When Sr$_2$Cu$_2$OSeF$_2$ in P4mm is calculated with HSE06, the a is 3.871 Å, the length of lattice vector c is 8.630 Å, the calculated density is 5.590 g/cm3, the average nearest-neighbor distance is 2.386 Å and the average distance d$_{avg}$ from O to the 4 nearest atoms is 2.283 Å.

When a (010) slab of MgZn$_2$S$_3$ in Imm2 (11.6 Å film) is calculated with OFR2, the VBM depth below vacuum is 6.36 eV.